crystal & case & theory & remark & result \\
\hline
pristine Si(001)(2×1) & band of the Si-C stretch of CH3 bonded to Si (mixed with the wag of SiH2 bonded to C and Si; one mode per cell) at the reacting site after the step SiH3CH3(g) → SiH2CH3* + H* (at the two atoms of one dimer (bare Si and bare Si)), computational cell 2.4 nm² in area & rev-vdW-DF2 & not checked against measurements; the product may have lower forms & infrared intensity (per cell, field normal to the surface) 16 km/mol \\
fluorinated α-Al2O3(0001), with 15.3 bridging F per nm² & band of the antisymmetric Al-F stretch of F bonded to two Al (mixed with the skeletal bend at Al bonded to three F and three O; the higher in wavenumber of 2 such; one mode per cell), computational cell 1.4 nm² in area & DFT (PBEsol) & not checked against measurements; rough, from few k-points & infrared intensity (per cell, summed over both in-plane directions) 0.0 km/mol \\
(101)-oriented alpha-cristobalite SiO$_{2}$ with 4.9 Q3 Si-OH surface sites per nm² & band of the bend of OH bonded to Si (mixed with the bend of CH bonded to two C and Hf; the higher in wavenumber of 2 such; one mode per cell) at the reacting site after the step O-H* + Hf(MeCp)2Me(OMe) → O-Hf(MeCp)2(OMe)* + CH4, computational cell 1.6 nm² in area & DFT (PBEsol) & not checked against measurements; the product may have lower forms; rough, from few k-points & infrared intensity (per cell, summed over both in-plane directions) 3.6 km/mol \\
Ge(100)-(2×1) with the dangling bond of each dimer atom saturated by H & band of the symmetric Hf-Cl stretch of Cl bonded to Hf (one mode per cell) at the reacting site after the step Ge-H* + HfCl4 → Ge-HfCl3* + HCl, computational cell 1.3 nm² in area & rev-vdW-DF2 & not checked against measurements; the product may have lower forms & infrared intensity (per cell, field normal to the surface) 13 km/mol \\
β-Si$_{3}$N$_{4}$(0001) (NH$_{2}$: 6.0 nm⁻², NH: 6.0 nm⁻²) & band of the rock of NH2 bonded to Hf and Si (mixed with the twist of NH2 bonded to Hf and Si; one mode per cell) at the reacting site after the step N-H* + Hf(OMe)4 → N-Hf(OMe)3* + MeOH, computational cell 1.5 nm² in area & DFT (PBEsol) & not checked against measurements; the product may have lower forms; less sure, as it couples to atoms that were held; rough, from few k-points & infrared intensity (per cell, summed over both in-plane directions) 290 km/mol \\
diamond(100)-(2×1), with one H on each dimer atom & band of the C-H stretch of CH bonded to three C (mixed with the motion of the slab's own bonds; 16 modes per cell), computational cell 1.0 nm² in area & DFT (PBEsol) & not checked against measurements & infrared intensity (per cell, field normal to the surface) 130 km/mol \\
hydroxylated ($\bar{1}$11)-oriented monoclinic HfO$_{2}$ surface with 2.3 × 10¹⁴ terminal and 2.3 × 10¹⁴ bridging OH per cm² & band of the bend of OH bonded to Hf (mixed with the bend of OH bonded to two Hf; the lower in wavenumber of 2 such; one mode per cell) at the reacting site after the step O-H* + HfI4 → O-HfI3* + HI, computational cell 1.3 nm² in area & r2SCAN+rVV10 & not checked against measurements; the product may have lower forms & infrared intensity (per cell, field normal to the surface) 3.5 km/mol \\
AlN(10$\bar{1}$0) fully covered with Al–NH$_{2}$ and N–H groups (one adsorbate per top-layer Al or N) & band of the C-H stretch of CH3 bonded to N (the 3rd highest in wavenumber of 3 such; one mode per cell) at the reacting site after the step N-H* + Hf(NMe2)4 → N-Hf(NMe2)3* + HNMe2, computational cell 0.9 nm² in area & DFT (PBEsol) & not checked against measurements; the product may have lower forms & infrared intensity (per cell, field normal to the surface) 23 km/mol \\
hydroxylated wz-ZnO(0001) with 5.6 OH per nm² in bridging positions & band of the Si-O stretch of O bonded to Si and two Zn (one mode per cell) at the reacting site after the step O-H* + SiMe3(NMe2) → O-SiMe3* + HNMe2, computational cell 1.1 nm² in area & DFT (PBEsol) & not checked against measurements; the slab has an unscreened polarization field; the product may have lower forms; rough, from few k-points & infrared intensity (per cell, summed over both in-plane directions) 34 km/mol \\
clean Si0.25Ge0.75(001)-2×1 & band of the Si-H stretch of SiH bonded to two Cl and Si (one mode per cell) at the reacting site after the step SiH2Cl2(g) → SiHCl2* + H* (at the two atoms of one dimer (bare Si and bare Si)), computational cell 2.5 nm² in area & rev-vdW-DF2 & not checked against measurements; the product may have lower forms & infrared intensity (per cell, field normal to the surface) 0.8 km/mol \\